Calculated properties

formula, space group, method, B/G, vl [km/s], transverse sound velocity [km/s], Debye sound velocity vD [km/s], θ_Debye [K], κ_min [W m⁻¹ K⁻¹]
Sr2PrCu2GaO7, Ima2, r²SCAN, 2.04, 5.90, 3.21, 3.59, 450, 1.2